Computed values

In experiments on ZrSi (B27 orthorhombic, Pnma), the density is 5.56 g/cm³. Within r²SCAN, ZrSi in Fm3̄m, #225 is found to have a density ρ of 5.024 g/cm³, a nearest-neighbor distance averaged over all atoms of 2.702 Å, a unit-cell edge length a of 5.403 Å and a shortest Zr nearest-neighbor distance of 2.702 Å. AuBiF₄ in Cmmm, #65 was studied in GGA-PBEsol, where its density ρ equals 6.886 g/cm³, its nearest-neighbor distance averaged over all atoms equals 2.281 Å, its unit-cell edge length a equals 7.341 Å, its lattice parameter b equals 8.524 Å, its c-axis length equals 3.714 Å and its mean distance between the gold site and the 6 closest atoms equals 2.525 Å. Within PBE+D3(BJ), NbPI in P6̄m2, #187 is found to have a density ρ of 6.469 g/cm³, a nearest-neighbor distance averaged over all atoms of 2.657 Å, a unit-cell edge length a of 3.547 Å, a c-axis length of 11.82 Å and a mean distance between the iodine site and the 3 closest atoms of 2.814 Å. Pt₄IrAl₃ in P3m1, #156 was studied in GGA-PBEsol, where its density ρ equals 15.03 g/cm³, its nearest-neighbor distance averaged over all atoms equals 2.547 Å, its unit-cell edge length a equals 2.853 Å, its c-axis length equals 16.52 Å and its mean distance between the iridium site and the 12 closest atoms equals 2.773 Å. Within GGA-PBEsol, SnGeTiSiO₈ in Imm2, #44 is found to have a density ρ of 5.510 g/cm³, a nearest-neighbor distance averaged over all atoms of 1.856 Å, a unit-cell edge length a of 6.358 Å, a lattice parameter b of 6.419 Å, a c-axis length of 5.838 Å and a mean distance between the titanium site and the 6 closest atoms of 1.955 Å. Measurements on FeSO4 (α, CrVO4 type, Cmcm) find a density of 3.65 g/cm³ (powder, X-ray density). α-FeSO4 in Cmcm (spins alternating (110) planes) was studied in GGA-PBE, where its density ρ equals 3.480 g/cm³ and its nearest-neighbor distance averaged over all atoms equals 1.581 Å. Within GGA-PBE, CaY in Pm3̄m, #221 (uniaxially strained by -2% along [110]) is found to have a density ρ of 3.015 g/cm³, a nearest-neighbor distance averaged over all atoms of 3.576 Å, a shortest bond length from Ca to its first coordination sphere of 3.576 Å, a d_max from Ca to its first coordination shell of 3.600 Å and a ⟨ε⊥⟩ of 0.774 %. Au₄CoIn₂Sn in Pmm2, #25 was studied in GGA-PBEsol, where its density ρ equals 13.06 g/cm³, its nearest-neighbor distance averaged over all atoms equals 2.735 Å, its unit-cell edge length a equals 3.297 Å, its lattice parameter b equals 4.374 Å, its c-axis length equals 10.54 Å and its mean distance between the cobalt site and the 7 closest atoms equals 2.770 Å.